DFT results

[PBEsol] Mg₂Sc₂Zr [I4/mmm, #139]: elastic constant C33 = 75.57 GPa, elastic constant C44 = 57.03 GPa, Poisson's ratio (Hill average) = 0.243, longitudinal speed of sound in a polycrystal = 5.475 km/s, transverse speed of sound in a polycrystal = 3.191 km/s, elastic Debye temperature = 371.9 K
[rVV10] GaGeTe₃ [P3̄1m, #162]: elastic constant C33 = 30.58 GPa, elastic constant C44 = 6.65 GPa, highest zone-centre vibration of the computed cell = 252.2 cm⁻¹, Poisson's ratio (Hill average) = 0.304
[PBEsol] V5Al4 [I4/mmm]: elastic constant C33 = 195.3 GPa, elastic constant C44 = 128.7 GPa, Poisson's ratio (Hill average) = 0.271, longitudinal speed of sound in a polycrystal = 7.316 km/s, transverse speed of sound in a polycrystal = 4.099 km/s, elastic Debye temperature = 564.6 K
[PBEsol] Nb2WMoC4 [P3m1]: elastic constant C33 = 824.6 GPa, elastic constant C44 = 144.2 GPa, Poisson's ratio (Hill average) = 0.273, longitudinal speed of sound in a polycrystal = 7.596 km/s, transverse speed of sound in a polycrystal = 4.248 km/s, elastic Debye temperature = 637.9 K
[PBEsol] Y₆RuSb₂ [P6̄2m, #189]: elastic constant C33 = 98.49 GPa, elastic constant C44 = 48.87 GPa, Poisson's ratio (Hill average) = 0.269, longitudinal speed of sound in a polycrystal = 4.359 km/s, transverse speed of sound in a polycrystal = 2.450 km/s, elastic Debye temperature = 273.4 K
[HSE12s] ScAgGa [P6̄m2, #187]: elastic constant C33 = 124.7 GPa, elastic constant C44 = 46.17 GPa, Poisson's ratio (Hill average) = 0.254
[PBEsol] IrPd₂Sn₄ [R3̄m, #166]: elastic constant C33 = 191.9 GPa, elastic constant C44 = 51.67 GPa, Poisson's ratio (Hill average) = 0.352, longitudinal speed of sound in a polycrystal = 4.081 km/s, transverse speed of sound in a polycrystal = 1.948 km/s, elastic Debye temperature = 237.8 K
[PBEsol] Nb₈Au [I4/mmm, #139]: elastic constant C33 = 273.1 GPa, elastic constant C44 = 53.15 GPa, Poisson's ratio (Hill average) = 0.371, longitudinal speed of sound in a polycrystal = 5.129 km/s, transverse speed of sound in a polycrystal = 2.319 km/s, elastic Debye temperature = 300.1 K
[PBEsol] Mg2Pd3Zn [P4/mmm]: elastic constant C33 = 147.4 GPa, elastic constant C44 = 76.98 GPa, Poisson's ratio (Hill average) = 0.310, longitudinal speed of sound in a polycrystal = 4.888 km/s, transverse speed of sound in a polycrystal = 2.564 km/s, elastic Debye temperature = 347.0 K
[PBEsol] Y₃PSb₂ [I4/mmm, #139]: elastic constant C33 = 177.6 GPa, elastic constant C44 = 27.41 GPa, Poisson's ratio (Hill average) = 0.252, longitudinal speed of sound in a polycrystal = 4.749 km/s, transverse speed of sound in a polycrystal = 2.737 km/s, elastic Debye temperature = 303.8 K
[PBEsol] YRuSi [P4/nmm, #129]: elastic constant C33 = 152.0 GPa, elastic constant C44 = 47.25 GPa, Poisson's ratio (Hill average) = 0.266, longitudinal speed of sound in a polycrystal = 5.525 km/s, transverse speed of sound in a polycrystal = 3.118 km/s, elastic Debye temperature = 388.7 K
[PBEsol] Ta₂Ni₃ [P4/nmm, #129]: elastic constant C33 = 389.4 GPa, elastic constant C44 = 101.1 GPa, Poisson's ratio (Hill average) = 0.334, longitudinal speed of sound in a polycrystal = 5.107 km/s, transverse speed of sound in a polycrystal = 2.549 km/s, elastic Debye temperature = 359.4 K
[PBEsol] Hf4NiSi [P4/mcc]: elastic constant C33 = 224.4 GPa, elastic constant C44 = 58.83 GPa, Poisson's ratio (Hill average) = 0.352, longitudinal speed of sound in a polycrystal = 4.082 km/s, transverse speed of sound in a polycrystal = 1.951 km/s, elastic Debye temperature = 250.2 K
[PBEsol] IrPd5 [P-6m2]: elastic constant C33 = 335.6 GPa, elastic constant C44 = 41.72 GPa, Poisson's ratio (Hill average) = 0.382, longitudinal speed of sound in a polycrystal = 4.692 km/s, transverse speed of sound in a polycrystal = 2.049 km/s, elastic Debye temperature = 282.4 K
[PBEsol] SrZnO2 [P3121]: elastic constant C33 = 131.9 GPa, elastic constant C44 = 32.52 GPa, highest zone-centre vibration of the computed cell = 624.7 cm⁻¹, Poisson's ratio (Hill average) = 0.362, longitudinal speed of sound in a polycrystal = 5.251 km/s, transverse speed of sound in a polycrystal = 2.439 km/s
[r2SCAN] Hf₃Zr₂CN₄ [I4mm, #107]: elastic constant C33 = 547.5 GPa, elastic constant C44 = 147.8 GPa, Poisson's ratio (Hill average) = 0.233, longitudinal speed of sound in a polycrystal = 6.753 km/s, transverse speed of sound in a polycrystal = 3.986 km/s, elastic Debye temperature = 574.6 K
[r2SCAN] Sc₂IrNi₃ [R3̄m, #166]: elastic constant C33 = 291.3 GPa, elastic constant C44 = 67.50 GPa, Poisson's ratio (Hill average) = 0.326, longitudinal speed of sound in a polycrystal = 5.483 km/s, transverse speed of sound in a polycrystal = 2.784 km/s, elastic Debye temperature = 384.0 K
[PBEsol] Hf₄AuSnN₂ [P6̄m2, #187]: elastic constant C33 = 299.7 GPa, elastic constant C44 = 100.2 GPa, Poisson's ratio (Hill average) = 0.286, longitudinal speed of sound in a polycrystal = 4.632 km/s, transverse speed of sound in a polycrystal = 2.536 km/s, elastic Debye temperature = 334.8 K
[HSE06] ZrPt₆Ag [P4/mmm, #123]: elastic constant C33 = 295.7 GPa, elastic constant C44 = 89.01 GPa, Poisson's ratio (Hill average) = 0.350
[PBEsol] Ni₂Ag₂In₅Bi [P3m1, #156]: elastic constant C33 = 80.68 GPa, elastic constant C44 = 12.45 GPa, Poisson's ratio (Hill average) = 0.401, longitudinal speed of sound in a polycrystal = 3.229 km/s, transverse speed of sound in a polycrystal = 1.313 km/s, elastic Debye temperature = 161.3 K
[PBEsol] CsSrSbBr₆ [P312, #149]: elastic constant C33 = 8.43 GPa, elastic constant C44 = 4.70 GPa, Poisson's ratio (Hill average) = 0.349, longitudinal speed of sound in a polycrystal = 2.007 km/s, transverse speed of sound in a polycrystal = 0.965 km/s, elastic Debye temperature = 92.19 K
[PBEsol] HfZr₃Pd₂ [P4mm, #99]: elastic constant C33 = 164.1 GPa, elastic constant C44 = 71.19 GPa, Poisson's ratio (Hill average) = 0.325, longitudinal speed of sound in a polycrystal = 4.712 km/s, transverse speed of sound in a polycrystal = 2.399 km/s, elastic Debye temperature = 298.5 K
[HSE06] SrFeRhP₂ [I4̄m2, #119]: elastic constant C33 = 108.1 GPa, elastic constant C44 = 38.19 GPa, Poisson's ratio (Hill average) = 0.248, longitudinal speed of sound in a polycrystal = 5.459 km/s, transverse speed of sound in a polycrystal = 3.158 km/s, elastic Debye temperature = 404.0 K
[PBEsol] Hf2MnB2 [P4/mbm]: elastic constant C33 = 412.1 GPa, elastic constant C44 = 197.0 GPa, Poisson's ratio (Hill average) = 0.204, longitudinal speed of sound in a polycrystal = 6.075 km/s, transverse speed of sound in a polycrystal = 3.704 km/s, elastic Debye temperature = 531.3 K
[PBEsol] CaIn₂Ir₄Sn₄ [I4̄2m, #121]: elastic constant C33 = 242.5 GPa, elastic constant C44 = 80.35 GPa, Poisson's ratio (Hill average) = 0.273, longitudinal speed of sound in a polycrystal = 4.561 km/s, transverse speed of sound in a polycrystal = 2.550 km/s, elastic Debye temperature = 305.3 K
[PBEsol] Zr2Pd4ZnAl [P-3m1]: elastic constant C33 = 260.4 GPa, elastic constant C44 = 40.99 GPa, Poisson's ratio (Hill average) = 0.359, longitudinal speed of sound in a polycrystal = 5.094 km/s, transverse speed of sound in a polycrystal = 2.386 km/s, elastic Debye temperature = 313.0 K
[PBEsol] ZrNiSi [P63mc]: elastic constant C33 = 237.6 GPa, elastic constant C44 = 119.3 GPa, Poisson's ratio (Hill average) = 0.256, longitudinal speed of sound in a polycrystal = 6.725 km/s, transverse speed of sound in a polycrystal = 3.849 km/s, elastic Debye temperature = 517.2 K
[HSE06] ScPd14Zn [P4/mmm]: elastic constant C33 = 176.4 GPa, elastic constant C44 = 78.81 GPa, Poisson's ratio (Hill average) = 0.395
[PBEsol] CaRhSi [P4/nmm, #129]: elastic constant C33 = 78.87 GPa, elastic constant C44 = 45.69 GPa, Poisson's ratio (Hill average) = 0.225, longitudinal speed of sound in a polycrystal = 5.436 km/s, transverse speed of sound in a polycrystal = 3.237 km/s, elastic Debye temperature = 398.9 K
[HSE06] CaY2GaO [P4/mmm]: elastic constant C33 = 142.5 GPa, elastic constant C44 = 57.27 GPa, Poisson's ratio (Hill average) = 0.204, longitudinal speed of sound in a polycrystal = 5.675 km/s, transverse speed of sound in a polycrystal = 3.460 km/s, elastic Debye temperature = 413.7 K
[PBEsol] Sc₃Ru₂Ga [P4/mmm, #123]: elastic constant C33 = 176.8 GPa, elastic constant C44 = 58.72 GPa, Poisson's ratio (Hill average) = 0.295, longitudinal speed of sound in a polycrystal = 5.541 km/s, transverse speed of sound in a polycrystal = 2.990 km/s, elastic Debye temperature = 388.9 K
[PBEsol] CuHg₂BS₄ [I4̄, #82]: elastic constant C33 = 99.79 GPa, elastic constant C44 = 39.49 GPa, Poisson's ratio (Hill average) = 0.343, longitudinal speed of sound in a polycrystal = 4.304 km/s, transverse speed of sound in a polycrystal = 2.106 km/s, elastic Debye temperature = 265.2 K